Calculated properties

* the gas-phase reaction RuF6 → RuF5 + F: a collision-limit estimate on ωB97M-V//PBE0-D3(BJ) (remark: not checked against measurements) log10 of the upper-bound first-order rate constant (s⁻¹) in the high-pressure limit at 200 °C 0.9, log10 of the upper-bound first-order rate constant (s⁻¹) in the high-pressure limit at 300 °C 3.7, log10 of the upper-bound first-order rate constant (s⁻¹) in the high-pressure limit at 400 °C 5.8
* gas-phase reaction BH2(NCO) → BH2 + NCO: a collision-limit estimate on r2SCAN-D4//PBE0-D3(BJ) (remark: not checked against measurements) log10 of the upper-bound first-order rate constant (s⁻¹) in the high-pressure limit at 200 °C -44.0, log10 of the upper-bound first-order rate constant (s⁻¹) in the high-pressure limit at 300 °C -33.2, log10 of the upper-bound first-order rate constant (s⁻¹) in the high-pressure limit at 400 °C -25.6
* gas-phase reaction WOF4(AsH3) → WOF4 + AsH3: a collision-limit estimate on PBE0-D3(BJ) (remark: not checked against measurements) log10 of the upper-bound first-order rate constant (s⁻¹) in the high-pressure limit at 200 °C 12.3, log10 of the upper-bound first-order rate constant (s⁻¹) in the high-pressure limit at 300 °C 12.9
* gas-phase reaction [CdH2]2 → 2 CdH2: a collision-limit estimate on ωB97M-V//PBE0-D3(BJ) (remark: not checked against measurements; the dimer is a loose pair) log10 of the upper-bound first-order rate constant (s⁻¹) in the high-pressure limit at 200 °C 11.7, log10 of the upper-bound first-order rate constant (s⁻¹) in the high-pressure limit at 300 °C 12.2, log10 of the upper-bound first-order rate constant (s⁻¹) in the high-pressure limit at 400 °C 12.5
* gas-phase reaction InF(OH)2 → In(OH)2 + F: a collision-limit estimate on CCSD(T)//PBE0-D3(BJ) (remark: not checked against measurements) log10 of the upper-bound first-order rate constant (s⁻¹) in the high-pressure limit at 200 °C -32.3, log10 of the upper-bound first-order rate constant (s⁻¹) in the high-pressure limit at 300 °C -23.7, log10 of the upper-bound first-order rate constant (s⁻¹) in the high-pressure limit at 400 °C -17.7
* gas-phase reaction MoCpMe(CO)3 → MoMe(CO)3 + Cp: a collision-limit estimate on r2SCAN-D4//PBE0-D3(BJ) (remark: not checked against measurements) log10 of the upper-bound first-order rate constant (s⁻¹) in the high-pressure limit at 200 °C -19.9, log10 of the upper-bound first-order rate constant (s⁻¹) in the high-pressure limit at 300 °C -12.8, log10 of the upper-bound first-order rate constant (s⁻¹) in the high-pressure limit at 400 °C -7.7
* gas-phase reaction GeCl2(PH3) → GeCl2 + PH3: a collision-limit estimate on r2SCAN-D4//PBE0-D3(BJ) (remark: not checked against measurements; at the collision or kT/h limit) log10 of the upper-bound first-order rate constant (s⁻¹) in the high-pressure limit at 400 °C 13.1
* gas-phase reaction SnCl2(thf) → SnCl2 + THF, thf: tetrahydrofuran: a collision-limit estimate on PBE0-D3(BJ) (remark: not checked against measurements) log10 of the upper-bound first-order rate constant (s⁻¹) in the high-pressure limit at 200 °C 9.7, log10 of the upper-bound first-order rate constant (s⁻¹) in the high-pressure limit at 300 °C 11.2, log10 of the upper-bound first-order rate constant (s⁻¹) in the high-pressure limit at 400 °C 12.3
* gas-phase reaction As(OiPr)3 → As(OiPr)2 + OiPr: a collision-limit estimate on r2SCAN-D4//PBE0-D3(BJ) (remark: not checked against measurements) log10 of the upper-bound first-order rate constant (s⁻¹) in the high-pressure limit at 200 °C -14.1, log10 of the upper-bound first-order rate constant (s⁻¹) in the high-pressure limit at 300 °C -8.1, log10 of the upper-bound first-order rate constant (s⁻¹) in the high-pressure limit at 400 °C -3.8
* gas-phase reaction InF3(NHMe2) → InF3 + HNMe2: a collision-limit estimate on CCSD(T)//PBE0-D3(BJ) (remark: not checked against measurements) log10 of the upper-bound first-order rate constant (s⁻¹) in the high-pressure limit at 200 °C -0.3, log10 of the upper-bound first-order rate constant (s⁻¹) in the high-pressure limit at 300 °C 2.9, log10 of the upper-bound first-order rate constant (s⁻¹) in the high-pressure limit at 400 °C 5.2
* gas-phase reaction BiHMe2 → BiMe2 + H: a collision-limit estimate on ωB97M-V//PBE0-D3(BJ) (remark: not checked against measurements) log10 of the upper-bound first-order rate constant (s⁻¹) in the high-pressure limit at 200 °C -10.7, log10 of the upper-bound first-order rate constant (s⁻¹) in the high-pressure limit at 300 °C -6.0, log10 of the upper-bound first-order rate constant (s⁻¹) in the high-pressure limit at 400 °C -2.7
* gas-phase reaction MnCp(CO)2(PEt3) → MnCp(CO)2 + PEt3: a collision-limit estimate on r2SCAN-D4//PBE0-D3(BJ) (remark: not checked against measurements; a ground state's spin is unsure) log10 of the upper-bound first-order rate constant (s⁻¹) in the high-pressure limit at 200 °C -3.7, log10 of the upper-bound first-order rate constant (s⁻¹) in the high-pressure limit at 300 °C 0.8, log10 of the upper-bound first-order rate constant (s⁻¹) in the high-pressure limit at 400 °C 3.9
* gas-phase reaction ReEt(CO)5 → ReEt(CO)4 + CO: a collision-limit estimate on ωB97M-V//PBE0-D3(BJ) (remark: not checked against measurements) log10 of the upper-bound first-order rate constant (s⁻¹) in the high-pressure limit at 200 °C 4.8, log10 of the upper-bound first-order rate constant (s⁻¹) in the high-pressure limit at 300 °C 7.0, log10 of the upper-bound first-order rate constant (s⁻¹) in the high-pressure limit at 400 °C 8.5
* gas-phase reaction MgH2 → MgH + H: a collision-limit estimate on ωB97M(2)//PBE0-D3(BJ) (remark: not checked against measurements) log10 of the upper-bound first-order rate constant (s⁻¹) in the high-pressure limit at 200 °C -15.6, log10 of the upper-bound first-order rate constant (s⁻¹) in the high-pressure limit at 300 °C -10.0, log10 of the upper-bound first-order rate constant (s⁻¹) in the high-pressure limit at 400 °C -6.1
* gas-phase reaction ZnH(OtBu) → ZnH + OtBu: a collision-limit estimate on PBE0-D3(BJ) (remark: not checked against measurements) log10 of the upper-bound first-order rate constant (s⁻¹) in the high-pressure limit at 200 °C -21.1, log10 of the upper-bound first-order rate constant (s⁻¹) in the high-pressure limit at 300 °C -14.2, log10 of the upper-bound first-order rate constant (s⁻¹) in the high-pressure limit at 400 °C -9.5
* gas-phase reaction WF5(OiPr) → WF5 + OiPr: a collision-limit estimate on r2SCAN-D4//PBE0-D3(BJ) (remark: not checked against measurements) log10 of the upper-bound first-order rate constant (s⁻¹) in the high-pressure limit at 200 °C -24.6, log10 of the upper-bound first-order rate constant (s⁻¹) in the high-pressure limit at 300 °C -16.8, log10 of the upper-bound first-order rate constant (s⁻¹) in the high-pressure limit at 400 °C -11.3
* gas-phase reaction [Sr(OtBu)2]2 → 2 Sr(OtBu)2: a collision-limit estimate on ωB97M(2)//PBE0-D3(BJ) (remark: not checked against measurements) log10 of the upper-bound first-order rate constant (s⁻¹) in the high-pressure limit at 200 °C -7.2, log10 of the upper-bound first-order rate constant (s⁻¹) in the high-pressure limit at 300 °C -2.0, log10 of the upper-bound first-order rate constant (s⁻¹) in the high-pressure limit at 400 °C 1.5
* the gas-phase reaction Ge(SMe)4 → Ge(SMe)3 + SMe: a collision-limit estimate on ωB97M(2)//PBE0-D3(BJ) (remark: not checked against measurements) log10 of the upper-bound first-order rate constant (s⁻¹) in the high-pressure limit at 200 °C -14.3, log10 of the upper-bound first-order rate constant (s⁻¹) in the high-pressure limit at 300 °C -8.3, log10 of the upper-bound first-order rate constant (s⁻¹) in the high-pressure limit at 400 °C -4.1
* the gas-phase reaction SeH(SH) → SeH + SH: a collision-limit estimate on ωB97M(2)//PBE0-D3(BJ) (remark: not checked against measurements) log10 of the upper-bound first-order rate constant (s⁻¹) in the high-pressure limit at 200 °C -9.6, log10 of the upper-bound first-order rate constant (s⁻¹) in the high-pressure limit at 300 °C -5.1, log10 of the upper-bound first-order rate constant (s⁻¹) in the high-pressure limit at 400 °C -1.9
* gas-phase reaction TiFCl3 → TiCl3 + F: a collision-limit estimate on CCSD(T)//PBE0-D3(BJ) (remark: not checked against measurements) log10 of the upper-bound first-order rate constant (s⁻¹) in the high-pressure limit at 200 °C -41.3, log10 of the upper-bound first-order rate constant (s⁻¹) in the high-pressure limit at 300 °C -31.1, log10 of the upper-bound first-order rate constant (s⁻¹) in the high-pressure limit at 400 °C -24.0
* the gas-phase reaction Ca(dmp)2 → Ca(dmp) + dmp, dmp: 3-dimethylaminopropyl: a collision-limit estimate on CCSD(T)//PBE0-D3(BJ) (remark: not checked against measurements) log10 of the upper-bound first-order rate constant (s⁻¹) in the high-pressure limit at 200 °C -11.0, log10 of the upper-bound first-order rate constant (s⁻¹) in the high-pressure limit at 300 °C -5.4, log10 of the upper-bound first-order rate constant (s⁻¹) in the high-pressure limit at 400 °C -1.5
* gas-phase reaction YCl2(NHtBu) → YCl2 + NHtBu: a collision-limit estimate on ωB97M(2)//PBE0-D3(BJ) (remark: not checked against measurements) log10 of the upper-bound first-order rate constant (s⁻¹) in the high-pressure limit at 200 °C -24.3, log10 of the upper-bound first-order rate constant (s⁻¹) in the high-pressure limit at 300 °C -16.6, log10 of the upper-bound first-order rate constant (s⁻¹) in the high-pressure limit at 400 °C -11.2
* gas-phase reaction ZrCl3I → ZrCl2I + Cl: a collision-limit estimate on PBE0-D3(BJ) (remark: not checked against measurements) log10 of the upper-bound first-order rate constant (s⁻¹) in the high-pressure limit at 200 °C -34.9, log10 of the upper-bound first-order rate constant (s⁻¹) in the high-pressure limit at 300 °C -25.8, log10 of the upper-bound first-order rate constant (s⁻¹) in the high-pressure limit at 400 °C -19.4
* gas-phase reaction Co(dmap)3 → Co(dmap)2 + dmap, dmap: 1-dimethylamino-2-propoxo: a collision-limit estimate on ωB97M-V//PBE0-D3(BJ) (remark: not checked against measurements; a ground state's spin is unsure) log10 of the upper-bound first-order rate constant (s⁻¹) in the high-pressure limit at 200 °C 3.8, log10 of the upper-bound first-order rate constant (s⁻¹) in the high-pressure limit at 300 °C 6.8, log10 of the upper-bound first-order rate constant (s⁻¹) in the high-pressure limit at 400 °C 8.9